Computed values

According to HSE06 ΔSCF on r2SCAN+rVV10 geometries, a surface Hf atom (bonded to 5 F and 3 O; 2.1 Å below the adsorbate-free surface's top heavy atom) beside reacted HfI4 (split into HfI3 (on F) and I (on Hf)) on fluorinated (-111) surface of monoclinic HfO2 with 18.3 F atoms per nm² (θ = 0.76 nm⁻²) (remark: its lab check passed, but had no case like this; the surface is metastable, as it has a lower form; its calibration, in a metal, may not carry over; other products may be lower; less sure for a transition metal in a compound) has a binding energy Eb of the hafnium 4f7/2 level with respect to the vacuum level of the surface without adsorbates (calibrated to one measured line) of 24.34 eV.